Simulation summary

an O vacancy holding two H in amorphous In-Ga-Zn oxide (In:Ga:Zn = 1:2:1), mean over sites | HISS (remark: a learned potential made the glass; not checked against measurements) | E_CBM - E(+2/0): -0.17 eV | position of the +2/0 charge-state transition below the conduction band bottom, once each charge state has taken any downhill hop: -0.07 eV
Cl_O defect in melt-quenched amorphous InGaZnO4 (quench rate: 270 K/ps), O site, d(O–Zn) = 1.89, 1.95, 2.10 Å and d(O–In) = 2.17 Å in the defect-free cell | DD-PBE0 (remark: a learned potential made the glass; not checked against measurements; one site in one model; includes a lasting rearrangement of the glass) | E_CBM - E(+1/-1): 0.06 eV
interstitial H in amorphous In-Ga-Zn oxide (In:Ga:Zn = 1:3:6), 154-atom sample no. 5 | HSE06 (relaxed in HSE06) (remark: a learned potential made the glass; not checked against measurements; the RPA puts such levels lower in energy) | conduction band minimum minus the (+1/-1) transition level from the lowest formation energy over sites in each charge state (only the hydride included for -1): -0.67 eV | CTL (+1/-1) depth from the CBM, most stable site at each charge: -0.58 eV
nitrogen incorporated in place of oxygen in an amorphous In-Zn-O network (In-to-Zn ratio of 1 to 2), on the oxygen site formerly bound to zinc at 2.00 and 2.09 Å and to indium at 2.08 and 2.09 Å | HISS (remark: a learned potential made the glass; not checked against measurements, and a related check on crystals missed; one site in one model; may include the glass's own relaxation) | E_CBM - E(+1/-1): 0.76 eV | E(+1/-1) - E_VBM: 2.24 eV
oxygen interstitial (O_i) in amorphous Ga2O3, at a site where it rests at charge 0 as a peroxide ion, with O bonded to Ga at 1.93 Å, Ga at 1.95 Å, and O bonded to Ga at 1.93 Å | DFT-r2SCAN (remark: a learned potential made the glass; not checked against measurements, and a related check on crystals missed; a single hole may be bound too weakly; one site in one model) | E_CBM - E(0/-1): 1.00 eV | E_CBM - E(-1/-2): 1.08 eV | acceptor ionization energy (0/-1): 1.51 eV | E(-1/-2) - E_VBM: 1.43 eV
F on O's site in amorphous In-Ga-Zn oxide (In:Ga:Zn = 2:1:3), mean over sites | DD-PBE0 (remark: a learned potential made the glass; not checked against measurements; some of its traps are shallow in r2SCAN, and may ionise in a larger cell) | E_CBM - E(+1/-1): -0.65 eV
N_O in amorphous In-Ga-Zn-O (In:Ga:Zn = 1:1:4), on O site, pre-defect bond distances to Ga/Zn/Zn = 1.82/1.89/1.92 Å | DFT-r2SCAN (remark: a learned potential made the glass; not checked against measurements, and a related check on crystals missed; the RPA puts such levels lower in energy; one site in one model; in a larger cell the conduction band may take its electrons) | E_CBM - E(+1/-1): 0.59 eV
interstitial O in amorphous In-Ga-Zn oxide (In:Ga:Zn = 5:1:3), at a site where it rests at charge 0 as a peroxide ion, with O bonded to Ga at 1.87 Å, In at 2.20 Å, and O bonded to Zn at 1.98 Å, Zn at 2.07 Å | DFT-r2SCAN (remark: a learned potential made the glass; not checked against measurements, and a related check on crystals missed; the RPA puts such levels lower in energy; one site in one model) | E_CBM - E(0/-2): 0.42 eV
H interstitial in amorphous In-Ga-Zn-O (In:Ga:Zn = 2:3:1), realization no. 4 of the 174-atom cell | DFT-HSE06 (remark: a learned potential made the glass; not checked against measurements; the RPA puts such levels lower in energy) | conduction band minimum minus the (+1/-1) transition level from the lowest formation energy over sites in each charge state (only the hydride included for -1): -0.89 eV | CTL (+1/-1) depth from the CBM, most stable site at each charge: -0.56 eV
N_O in amorphous In-Ga-Zn-O (In:Ga:Zn = 3:2:1), where the removed O had bonds to Ga (1.87 Å), Zn (2.04 and 2.09 Å) and In (2.10 Å) | HISS (remark: a learned potential made the glass; not checked against measurements, and a related check on crystals missed; one site in one model; includes a lasting rearrangement of the glass) | E_CBM - E(+1/-1): 1.61 eV | E(+1/-1) - E_VBM: 1.84 eV
nitrogen incorporated in place of oxygen in an amorphous In-Ga-O network (In-to-Ga ratio of 1 to 2), O site originally coordinated by two Ga at 1.84 and 1.88 Å and one In at 2.17 Å | DFT-r2SCAN (remark: a learned potential made the glass; not checked against measurements, and a related check on crystals missed; a single hole may be bound too weakly; one site in one model; includes a lasting rearrangement of the glass) | donor ionization energy (+1/0): 0.84 eV | E(+1/0) - E_VBM: 0.87 eV
substitutional point defect Cr_B in an unsupported h-BN monolayer | r2SCAN+rVV10 with spin–orbit coupling (remark: the conduction band edge is a weakly bound state; such values missed their lab check) | donor ionization energy (+1/0): 5.48 eV | E_CBM - E(0/-1): 0.66 eV